Simulation summary

Q: What does r²SCAN+rVV10 give for polar orthorhombic (Pca21) ZrO2 with Sc on 12.5% of the cation sites and compensating vacancies on 3.12% of the O sites (stress-free, one quasi-random Zr28Sc4O62 cell, uniform polarization reversal through the tetragonal structure) (remark: the polar phase is strongly distorted)?
A: The cell volume per cation at the saddle point is 33.66 Å3 and the calculated Eg (at the transition state) is 4.22 eV.

Task: estimate the r²SCAN+rVV10//rev-vdW-DF2 result for the dissociation of adsorbed MoO2Cl2 into adsorbed MoO2Cl and Cl on CH3-precovered Mo(110) (7.1 CH3 per nm²) (1.12 nm² surface supercell) (remark: the same calculation in rev-vdW-DF2 missed its lab check on clean surfaces' barriers; the layer rearranges into a higher form than its reference, and a lower one may exist).
Answer: activation barrier relative to the adsorbed reactant 0.19 eV, transition-state level on the energy profile, with the gas-phase reactant as zero -3.17 eV and ΔΔE_TS (covered − clean, each vs. gas phase) 1.88 eV

Task: estimate the r²SCAN-D4/SMD//B3LYP-D4 with no outer waters result for the aqueous conversion of [WO2(C2H3O2)2(OH)2]²⁻ (distorted octahedral, singlet, ligand bound by 2 carboxyl O) to [WO3(C2H3O2)2]²⁻ (octahedral, singlet, ligand bound by 3 carboxyl O) (balanced by liquid water; ligand, in any protonation state: acetate) (remark: not checked against measurements).
Answer: change in standard Gibbs free energy at 25 °C 3.4 kJ mol⁻¹

Task: estimate the RPBE//rev-vdW-DF2 result for the elementary step CNH* + * → NH* + C* on Ni(111) (remark: not checked against measurements).
Answer: energy of reaction with all species adsorbed separately 0.46 eV

Q: What does r²SCAN give for O_i in a-Ga-Zn-O (Ga:Zn = 2:1) (Fermi level at the CBM, chemical potential set by ½O2, site forming a peroxide-type O–O dimer in the 0 charge state, with Ga neighbors at 2.06 and 2.22 Å from one atom and 1.95 and 2.08 Å from the other) (remark: a learned potential made the glass; not checked against measurements, and a related check on crystals missed; a single hole may be bound too weakly; one site in one model)?
A: The formation energy of the defect in the -1 charge state is -0.20 eV.

Task: estimate the transition-state theory on rev-vdW-DF2//r²SCAN+rVV10 result for the reaction MoO2Cl2 → MoO2Cl* + Cl* on clean platinum (111) surface (surface cell area 1.07 nm², p = 10 Pa) (remark: this method missed its lab check on sticking probabilities; a higher saddle may lie on the way; a lower path may exist; its electronic state is in doubt; the adsorbed molecule has a nearly broken bond; the product can fall back, so it assumes a further step that takes 1 s).
Answer: lg(r_net / s⁻¹) per site, competing pathways excluded, T = 150 °C 1.6, lg(r_net / s⁻¹) per site, competing pathways excluded, T = 250 °C -1.1, lg(r_net / s⁻¹) per site, competing pathways excluded, T = 350 °C -3.0 and lg(r_net / s⁻¹) per site, competing pathways excluded, T = 450 °C -4.4

Task: estimate the PBE0-D3(BJ)//ωB97X-D3(BJ) result for the appearance of I⁺ from gaseous ScCl2I under electron impact (co-products: ScCl2 + 2 e⁻) (remark: not checked against measurements; includes a large, rough spin-orbit shift).
Answer: thermochemical threshold Eth(0 K) 14.13 eV

Q: What does CCSD(T)//ωB97X-D3(BJ) give for the gas-phase dissociation SiH(NHtBu) → Si(NHtBu) + H (remark: not checked against measurements)?
A: The dissociation energy at 0 K is 3.22 eV.

Task: estimate the r²SCAN result for interstitial H in amorphous In-Ga-Zn oxide (In:Ga:Zn = 3:2:1) (mean over O sites bonded to 4 In) (remark: a learned potential made the glass; not checked against measurements).
Answer: ΔE relative to the O-site average, q = +1 0.07 eV

Q: What does rev-vdW-DF2 give for a single Mo adatom on bare InP(110) (including any reaction with the surface) (remark: the same calculation in r2SCAN+rVV10 missed its lab check; it reacts with the surface, and a lower structure may well be missing)?
A: The atomic binding energy to the surface, referenced to the atom in vacuum (positive if bound) is 4.36 eV.

Task: estimate the scalar-relativistic Hartree-Fock result for a pair of neutral O and Ru atoms in vacuum (spin-polarized (unrestricted), lowest state found) (remark: unlike r2SCAN's).
Answer: excess of α over β electrons at an interatomic distance of 0.7 Å 2, excess of α over β electrons at an interatomic distance of 1.2 Å 2 and excess of α over β electrons at an interatomic distance of 1.4 Å 4

Task: estimate the r²SCAN with spin–orbit coupling result for trigonal Ta2N (ditantalum nitride) (No. 162) (r2SCAN-relaxed structure).
Answer: mean Fermi velocity vF 5.11 ×10⁵ m/s

Q: What does r²SCAN-D4/SMD//B3LYP-D4 give for the aqueous Si(CH2SiH3)(OH)2-CH2SiH3 + F⁻ reaction (Si-C cleavage, SiC or SiCO cluster model) (3 extra explicit H2O, [etchant] = 1 M, associative pathway) (remark: this method missed its lab check; the change with temperature is unreliable)?
A: The log10(k_Eyring/s⁻¹) per bond at 80 °C with 1 mol/L etchant is -8.7.

Task: estimate the r²SCAN with HSE06 band edges result for a lanthanum dopant on a zinc site in wurtzite zinc(II) oxide (No. 186) (remark: a further charge may be stable; this method missed its lab check).
Answer: highest thermodynamically stable charge state 1 e and lowest charge state that is stable 0.00 e

Q: What does r²SCAN give for the 11 O atoms (those within 4 Å of the defect) at an O vacancy (charge +2; the missing O was bonded to 2 Ga and 3 Zn; nearest metals Zn at 2.1 Å, Ga at 2.2 Å, Zn at 2.4 Å, Zn at 2.4 Å and Ga at 2.8 Å) in low-density amorphous structure of InGaZnO4 at 5.53 grams per cubic centimetre (remark: not checked against measurements; a learned potential made the glass; includes a lasting rearrangement of the glass; without the cell's charged background, about 0.2 eV higher per unit of positive charge)?
A: The mean initial-state O 1s core-level shift (CLS) in binding energy vs. the same atoms without the defect is 0.12 eV.

Q: What does HSE give for C on O's site in α-quartz SiO2 (P3221) (net spin 1 μB at charge +1 and 2 μB at charge 0, in a metastable form at charge 0) (remark: one charge is never the lowest (negative U); one vibration describes it poorly; such values missed their lab check)?
A: The Huang–Rhys factor S for relaxation in charge state +1 from the geometry of charge state 0 is 91, the effective vibrational quantum ħΩ at charge +1 along the generalized coordinate Q between charge states +1 and 0 is 24 meV, the effective vibrational quantum ħΩ at charge 0 along the generalized coordinate Q between charge states +1 and 0 is 16 meV and the luminescence band width at 0 K for capture of a hole by the defect with charge 0 is 0.53 eV.